{"compound": "freestanding anatase-phase (I41/amd) TiO2 nanosheet with (100) faces and 8 cation layers", "system": "(2×1) surface cell of 72 Å², 2 NH3 adsorbed per side", "method": "r2SCAN+rVV10", "remark": "not checked against measurements", "surface stress along the 7.55 Å cell edge (tensile positive) [N/m]": 2.41, "surface stress σs perpendicular to the 7.55 Å cell vector (negative if compressive) [N/m]": 1.46, "absolute value of the shear surface stress τxy with x parallel to the 7.55 Å lattice vector [N/m]": 0.06}